First-principles data

According to r2SCAN, a S_i (q = 0) center in Sn3TiS6Se2 in P-3m1, trigonal (pure-element reservoirs, 36-atom supercell) (remark: doubtful: it includes the strain energy of another functional's geometry) has a formation enthalpy of 1.78 eV.